Calculated properties

| Compound | System | Method | Remark | Result |
|---|---|---|---|---|
| bare C54-TiSi2(001) | surface Ti atom (bonded to 6 Si, and to N of the adsorbate; 0.1 Å below the adsorbate-free surface's top heavy atom) beside intact adsorbed N2, coverage 0.64 per nm² | r2SCAN ΔSCF on r2SCAN+rVV10 geometries | its lab check passed, but had no case like this; the thin slab distorts; the surface is metastable, as it has a lower form; a bond of the surface opens | ΔEB(Ti 2p3/2) relative to the substrate line 0.45 eV; Ti 2p3/2 BE shift from the substrate line (initial-state part only) 0.71 eV; Ti 2p3/2 core-level shift from the substrate line (final-state part only) -0.26 eV |
| clean TiN(100) surface | surface Ti atom (bonded to 5 N, and to N of the adsorbate; 0.2 Å above the adsorbate-free surface's top heavy atom) beside the adsorbed product of the step Hf(NMe2)4 → Hf(NMe2)3* + NMe2*, areal coverage of 0.86 per square nanometer | r2SCAN ΔSCF on r2SCAN+rVV10 geometries | its lab check passed, but had no case like this; the program warned about the relaxation's electronic state; the product may have lower forms | ΔEB(Ti 2p3/2) relative to the substrate line 0.51 eV; Ti 2p3/2 BE shift from the substrate line (initial-state part only) 0.49 eV; Ti 2p3/2 core-level shift from the substrate line (final-state part only) 0.02 eV |
| fluorinated anatase TiO2(001), with 4.7 terminal F per nm² | surface Ti atom (bonded to 5 O; 1.6 Å below the surface's top heavy atom; one of 3 alike) | HSE06 ΔSCF on r2SCAN+rVV10 geometries | its lab check passed, but had no case like this; the real surface's full reconstruction is left out; less sure for a transition metal in a compound | ΔEB(Ti 2p3/2) relative to the substrate line -0.26 eV |